Simulation summary

compound & space group & case & method & remark & result \\
\hline
Ga2Al4As2PSb3 & Pm & - & DFT (PBEsol) & - & empirical-model Hv 5.258 GPa; speed of sound (longitudinal, polycrystalline) 4.998 km/s; speed of sound (shear waves, polycrystal) 2.832 km/s; Debye temperature from elastic constants 319.4 K \\
GeSiN2O & Cm & neutral O vacancy (next to 2 Si), 30-atom cell, from the pure elements & DFT (PBE) & doubtful & ΔEf 5.60 eV \\